DFT results

Na₅Mn₆Sb₄As₂ [Cmm2, orthorhombic]
functional: r2SCAN
largest atomic moment: 4.00 μB
magnetisation: 0.00 T
size of the spin polarisation at Fermi level: 0.0 %
lead of parallel spins over the best other order: -276 meV per magnetic atom

LaNi₂P₂ (lanthanum nickel phosphide) [I4/mmm, tetragonal]
functional: the RPA on formation and cohesion (on PBEsol's orbitals)
formation energy by the RPA: -0.96 eV per atom

AuAlSiTe₄ [C2, monoclinic]
functional: HSE06
computed band gap: 1.00 eV

Hf₂NCl₂ [P3̄m1, trigonal]
functional: r2SCAN+rVV10
magnetic moment: 0.00 μB/atom